First-principles data

- Ru5Ni3Ir3Co [Imm2]: vdW-DF2 (remark: doubtful: it includes the strain energy of another functional's geometry) mixing energy relative to Ru₅Ir₆Co and Ru₅Ni₆Co in the Immm structure 3.187 meV per atom